Compound  Space group  System  Functional  Remark  Result
C  Fd-3m  La substitutional, in the q = -1 charge state  PBEsol  from a small supercell, whose images affect the defect strongly  La-C bond length (4 nearest C atoms) 2.04 angstrom; spring constant along the La–C axis for each of the 4 nearest C atoms 22.3 eV/Å²
3C-SiC  -  Si-site La, zero net charge, N↑ − N↓ = 1  HSE06  from a small supercell, whose images affect the defect strongly  dNN(La–C) 2.27 angstrom; k_stretch(La–C) for the nearest C 8.8 eV/Å²; La–C distance (2nd to 4th nearest C atoms) 2.28 angstrom; bond-stretching force constant between lanthanum and each of its 2nd to 4th closest carbon atoms 10.8 eV/Å²